DFT results

- otherwise chlorine-terminated Si(001)-2×1 surface, reaction C2H4(g) → C2H4* (addition to dangling bonds; one C atom bonds to each site) at the two atoms of one dimer (bare Si and bare Si), A_cell = 2.36 nm²: r²SCAN+rVV10 C-Si distance at the transition state (a bond that the reaction forms, shorter of two) 2.10 Å, C-Si distance at the transition state (a bond that the reaction forms, longer of two) 2.92 Å